Calculated properties

compound & system & theory & remark & net spin magnetization summed over all Fe sites [electrons] & net spin magnetization summed over all O sites [electrons] & net spin magnetization summed over all Ti sites [electrons] \\
\hline
rutile (titanium dioxide) & Fe substituting for Ti (Fe_Ti), q = +1, S = 3/2, approximately C_2v symmetry & HSE & this charge is never the stable one; the ground state is unsure & 2.84 & 0.14 & 0.02 \\